DFT results

monoclinic SnCdSiO5 (C2/c), In at the Si position, 1 out of 4 | AM05 | total spin moment per cell 0.999 Bohr magnetons | max. atomic spin moment m_s 0.211 Bohr magnetons
RaAgSF (P4/nmm), (100) surface, 4.3 Å film | DFT-PBEsol | VBM depth below vacuum 4.0 eV